First-principles data

r2SCAN meta-GGA predicts that a complex of aluminum at a substitutional site and bismuth at a substitutional site in Si (charge state 0) (remark: such values missed their lab check; one k-point can split like atoms by about 0.3 eV; the frozen core may make Si's shifts 10 to 20% too large) has an initial-state chemical shift of the Si 2p binding energy with respect to the defect-free host, averaged over 3 atoms located 3.0 Å from the center of the defect of -0.52 eV, an initial-state chemical shift of the Si 2p binding energy with respect to the defect-free host, averaged over 3 atoms located 3.3 Å from the center of the defect of 0.23 eV, an initial-state chemical shift of the Si 2p binding energy with respect to the defect-free host, averaged over 5 atoms located 4.0 Å from the center of the defect of -0.03 eV, an initial-state chemical shift of the Si 2p binding energy with respect to the defect-free host, averaged over 3 atoms located 4.7 Å from the center of the defect of -0.08 eV and an initial-state chemical shift of the Si 2p binding energy with respect to the defect-free host, averaged over 2 atoms located 5.8 Å from the center of the defect of 0.09 eV.